{"compound": "ordered Sc0.5Al0.5N", "space_group": "Pmc21, orthorhombic", "method": "r²SCAN", "hole Fröhlich coupling constant": 1.4, "Frohlich parameter (electron)": 1.8}
{"compound": "CsVBr3", "space_group": "P63/mmc, hexagonal", "system": "at 300 K", "method": "r²SCAN+U+rVV10", "median free path of the heat carriers [nm]": 6.0, "median velocity of the phonons responsible for heat conduction [km s⁻¹]": 1.5, "median τph (heat carriers) [ps]": 3.5}
{"compound": "ordered W0.5Mo0.5S2", "space_group": "Amm2, orthorhombic", "system": "p-type conduction", "method": "r²SCAN + SOC", "remark": "The undoped crystal's own electrons and holes change the coefficient by 10 μV/K or more up to 10¹⁸ per cm³ at 900 K, and the second set's often at heavier doping and lower temperature too. Those values hang on the gap, and on giving electrons and holes the same relaxation time. r2SCAN usually makes a gap too narrow. HSE06 gives these bands a gap of 1.49 eV", "maximum PF/τ at 900 K with a Seebeck coefficient of at least 100 μV/K in magnitude [×10¹⁰ W/(m K² s)]": 21}
{"compound": "MgIn2Te4", "space_group": "I-4, tetragonal", "method": "r²SCAN and r²SCAN+rVV10", "low-frequency dielectric constant": 10.3}
{"compound": "Cu6ZnO8", "space_group": "Fm-3m, cubic", "method": "r²SCAN", "ΔHf [eV per atom]": -0.80}
{"compound": "BaPdTeO6", "space_group": "P312, trigonal", "method": "r²SCAN", "high-frequency edge of the phonon DOS [cm-1]": 680, "highest Γ-point LO phonon wavenumber [cm-1]": 678, "phonon band center [cm-1]": 372, "Debye temperature from the first moment of the phonon density of states [K]": 713, "width of the largest phonon bandgap [cm-1]": 137, "zero-point vibrational energy (ZPVE) [meV atom⁻¹]": 69.1}
{"compound": "ordered Mg0.25Hg0.25Zn0.5Se", "space_group": "I-42m, tetragonal", "method": "r²SCAN+rVV10", "average linear thermal expansion coefficient at 1000 K [ppm/°C]": 6.4, "average linear thermal expansion coefficient at 1300 K [ppm/°C]": 6.4}
{"compound": "LaIrP", "space_group": "I41md, tetragonal", "method": "PBEsol + SOC", "plasma frequency along the a axis [eV]": 3.0, "plasma energy along the c axis [eV]": 2.6}
{"compound": "K3Cu2HP4O14", "space_group": "P-1, triclinic", "method": "r²SCAN", "V/N [Å³/atom]": 13.5}
{"compound": "ordered In2Se0.5S2.5", "space_group": "Pmmn, orthorhombic", "system": "p-type conduction", "method": "HSE06 + SOC", "absolute Seebeck coefficient S(T = 900 K) at doping level N = 1e+18 cm⁻³ [μV K⁻¹]": 712, "absolute Seebeck coefficient S(T = 900 K) at doping level N = 1e+19 cm⁻³ [μV K⁻¹]": 519, "absolute Seebeck coefficient S(T = 900 K) at doping level N = 1e+20 cm⁻³ [μV K⁻¹]": 323, "absolute Seebeck coefficient S(T = 900 K) at doping level N = 1e+21 cm⁻³ [μV K⁻¹]": 147}
{"compound": "YAlCO", "space_group": "P63mc", "system": "at 300 K", "method": "r²SCAN", "lattice thermal conductivity along the a axis within a single 100 nm grain [W m-1 K-1]": 11, "lattice thermal conductivity along the b axis within a single 100 nm grain [W m-1 K-1]": 11, "phonon thermal conductivity in the c direction inside one 100 nm grain [W m-1 K-1]": 8.2}
{"compound": "Ba2CaIrO6", "space_group": "Fm-3m, cubic", "method": "r²SCAN", "remark": "without LO-TO splitting", "highest-frequency Γ mode without LO–TO splitting [cm-1]": 775}